Computed values

Hg₂Pd₉Ca (#139) by r2SCAN → formation energy -0.28 eV atom⁻¹
Ca₃CsSiAs (#129) by r2SCAN → formation energy -0.73 eV atom⁻¹
lithium arsenide (#194) by r2SCAN → formation energy -0.82 eV atom⁻¹ [experiment: formation enthalpy = -340 kJ/mol]
Sn₃In₈Zn₄MoP₁₆ (#115) by r2SCAN → formation energy -0.28 eV atom⁻¹
Sn₄TiZr₃O₁₂ (#148) by r2SCAN → formation energy -2.63 eV atom⁻¹
GaCsGe₄Se₁₀ (#82) by r²SCAN+rVV10 → formation energy -0.49 eV atom⁻¹
Co₃As₂O₆ (#55) by r²SCAN+U → formation energy -1.35 eV atom⁻¹
OsErHoB₆ (#55) by LDA → formation energy -0.75 eV atom⁻¹